Calculated properties

DFT-HSE06 gives MgZnSe2 (P-4m2) (+2.25% biaxial strain in the (001) plane) a theoretical band gap of 2.73 eV.

evGW@r²SCAN predicts that monoclinic CdHgS4SnZn (Pm) has a theoretical band gap of 2.68 eV.

DFT-PBEsol gives tetragonal AgCuHgSe4Si (I-4) (remark: without LO-TO splitting) a highest zone-center phonon of 391 cm-1.

DFT-PBEsol predicts that trigonal C4Mo2SiZr (P3m1) has a density of states within about 0.2 eV of the Fermi level of 0.336 states/eV per atom.